Computed values

When the initial uptake of tricarbonyl(2,3-dimethylbutadiene)ruthenium after the inhibitor acetic acid (100 Pa; a full layer wherever it stays) on bare TiN(100) surface relative to an amorphous Si₃N₄ surface with NH₂ and NH densities of 4.3 and 4.3 nm⁻² (precursor at 10 Pa) is calculated with transition-state theory on r2SCAN+rVV10 (no better than guessing on published processes) (remark: this method missed its lab check on sticking probabilities; first steps on ideal surfaces, not a film's selectivity; one patch of a glass that a learned potential made; the slab has a lower form; this approach missed its lab check on selectivity; uptake on Si3N4 may be too low; uptake on TiN(100) may be too low), the log₁₀ of the uptake-rate ratio of TiN(100) to Si₃N₄ at 150 °C is -21.3, the log₁₀ of the uptake-rate ratio of TiN(100) to Si₃N₄ at 250 °C is -17.1 and the log₁₀ of the uptake-rate ratio of TiN(100) to Si₃N₄ at 350 °C is -14.0.